Calculated properties

At the DD-PBE0 on HSE06 geometries level, Pt on Si's site next to Te on Si's site in diamond cubic Si [Fd-3m] (charge +1, spin 1/2, about Cs symmetry) shows a net spin on all the Pt atoms of 0.21 electrons, a net spin on all the Si atoms of 0.78 electrons and a net spin on all the Te atoms of 0.01 electrons.